## the gas-phase ion-pair formation e⁻ + TaEtCl → TaCl⁻ + C2H5⁺ + e⁻
ωB97M-V//ωB97X-D3(BJ) results
remark: not checked against measurements; a ground state's spin is unsure
thermochemical threshold energy at 0 K: 10.04 eV

## the gas-phase dissociative electron attachment e⁻ + PCl2(NEt2) → PCl(NEt2) + Cl⁻
r2SCAN-D4//ωB97X-D3(BJ) results
remark: not checked against measurements
thermochemical threshold energy at 0 K: -0.13 eV